Calculated properties

At the optPBE-vdW level, TiGa2Al3 in P-4m2 shows a DOS within ~0.4 eV of EF of 0.462 states/eV per atom.